Simulation summary

- LaAlI6(010) surface (P-1): r2SCAN meta-GGA E_surf 0.0 J/m²
- Mg3ZnO4(0001) surface (P6_3/mmc): r²SCAN+rVV10 E_surf 1.0 J/m²
- CaPbTe2(10-14) surface (R-3m): r²SCAN+rVV10 E_surf 0.4 J/m²
- Ag3VO4(310) surface (P-43n): r2SCAN meta-GGA (remark: perhaps lowered by a distortion) E_surf 0.6 J/m²
- TaPt5Al (P4/mmm), (113) surface: r2SCAN meta-GGA E_surf 2.0 J/m²
- Cs4PdTe2Br2(100) surface (Cmmm): r²SCAN+rVV10 (remark: perhaps lowered by a distortion) E_surf 0.3 J/m²
- LuPa3N4 (P4/nmm), (001) surface: r2SCAN meta-GGA E_surf 1.6 J/m²
- LiSn2O3(OH)3(010) surface (Pmn2_1): r²SCAN+rVV10 E_surf 1.1 J/m²